Simulation summary

Task: estimate the r2SCAN meta-GGA result for a V_N–2H complex near the interface of Si3N4 on the polar GaN faces (Ga-face GaN(0001)/Si3N4, interface no. 1, 1.4 Å on the GaN side) (remark: one site in one model; the passivant doesn't stay bonded at the defect; its depth differs with its charge; the same calculation in HSE06 missed its lab check).
Answer: trap energy ET − EV for the +3/+1 transition, with respect to the GaN valence band 1.35 eV